Computed values

DFT-PBEsol run on TaNb5N6 (Pmm2), -1% biaxial strain in the (100) plane finished: theoretical band gap = 0.00 eV